Calculated properties

DFT (PBE) run on Ag2Au3Eu in #191 (remark: doubtful: it includes the strain energy of another functional's geometry) finished: ΔE_mix vs. P6/mmm EuAu5 and P6/mmm EuAg5 = -12.30 meV per atom